Simulation summary

Q: What does vdW-DF3-opt1 give for InSiTe3 [R-3] (remark: doubtful)?
A: The mean electron mass is 0.37 m_e.

Task: estimate the MS1 result for RbCsS [F-43m].
Answer: mean electron mass 0.38 m_e

Task: estimate the PBEsol result for InLi2RbBr4Cl2 [P-1].
Answer: mean electron mass 0.66 m_e

Q: What does r2SCAN give for Cu4KRb3O4 [Imm2]?
A: The mean electron mass is 1.06 m_e.

Q: What does HSE06 give for Mg3HgS4 [Cmmm]?
A: The mean electron mass is 0.24 m_e.

Task: estimate the rVV10 result for Ga4Se5S [Cm] (remark: doubtful: the gap is so narrow that the bands may be inverted).
Answer: mean electron mass 0.06 m_e

Task: estimate the r²SCAN-L result for SnAl4SiTe2 [I-4] (remark: doubtful).
Answer: mean electron mass 0.30 m_e

Task: estimate the optB88-vdW result for W2S3Te [Pm].
Answer: mean electron mass 0.56 m_e

Q: What does rVV10 give for XeBr2 [I4/mmm] (remark: doubtful)?
A: The mean electron mass is 0.50 m_e.

Task: estimate the LDA result for NaAlSnTe2Se2 [C2].
Answer: mean electron mass 0.39 m_e

Q: What does r2SCAN give for TaAlSrBaO6 [F-43m]?
A: The mean electron mass is 0.88 m_e.

Task: estimate the PBEsol result for SnBa4SiSe8 [Pm].
Answer: mean electron mass 0.35 m_e

Q: What does rMGGAC give for Cs4TeHI [I4mm]?
A: The mean electron mass is 0.48 m_e.

Q: What does PBEsol give for SnGa3CN3 [Pm]?
A: The mean electron mass is 0.13 m_e.

Q: What does r2SCAN give for CaSr2O2ClBr [I4mm]?
A: The mean electron mass is 0.35 m_e.

Task: estimate the PBEsol result for CsYLuF7 [Amm2].
Answer: mean electron mass 0.53 m_e

Task: estimate the r²SCAN+D3(BJ)-ATM result for Mg4SiGeO8 [I-4].
Answer: mean electron mass 0.40 m_e

Task: estimate the r2SCAN result for Mg2Cd4ZnS7 [R3m].
Answer: mean electron mass 0.21 m_e

Task: estimate the rSCAN result for SnPb2Br6 [R-3m].
Answer: mean electron mass 0.46 m_e

Q: What does HISS give for KSrRhF6 [P312] (remark: doubtful)?
A: The mean electron mass is 3.76 m_e.

Task: estimate the PBEsol+D3(BJ) result for AuKRbP [P21/m].
Answer: mean electron mass 0.23 m_e

Q: What does r2SCAN give for NaPS2 [C2/c] (remark: doubtful)?
A: The mean electron mass is 0.55 m_e.

Q: What does GLLB-SC give for Cd3ZnSeTe3 [Pmm2]?
A: The mean electron mass is 0.08 m_e.

Task: estimate the HSE06 result for cubic perovskite BaSiO3.
Answer: mean electron mass 0.26 m_e

Task: estimate the r²SCAN+rVV10 result for AlIn4As2Sb3 [Cm] (remark: doubtful: the gap is so narrow that the bands may be inverted).
Answer: mean electron mass 0.03 m_e

Task: estimate the r2SCAN result for MgCdSSe [P-4m2].
Answer: mean electron mass 0.20 m_e

Q: What does MS0 give for LiNaLa2Sr2S2Se4 [Amm2]?
A: The mean electron mass is 0.59 m_e.

Task: estimate the r2SCAN result for CdMg3O4 [P-4m2].
Answer: mean electron mass 0.36 m_e

Q: What does r2SCAN give for LiScO2 [P63/mmc]?
A: The mean electron mass is 0.60 m_e.

Task: estimate the MS0 result for SnMg2Cs2Te4 [C2/m] (remark: doubtful).
Answer: mean electron mass 0.44 m_e

Q: What does r2SCAN give for Pt2Sn2S7Te [Cm]?
A: The mean electron mass is 0.41 m_e.

Q: What does PBEsol give for CuNaRb3I5 [Imm2]?
A: The mean electron mass is 0.28 m_e.